Computed values

| crystal | functional | distance to the nearest O atom (at the easiest hop's saddle) [Å] | height above the clean surface's outermost atom (at the easiest hop's saddle) [Å] | Bader charge (at the easiest hop's saddle) [e] | magnitude of its Hirshfeld spin moment (at the easiest hop's saddle) [μB] |
|---|---|---|---|---|---|
| Pd/m-ZrO2(-111) (single adatom, clean surface) | r²SCAN+rVV10 | 2.36 | 0.96 | 0.12 | 0.00 |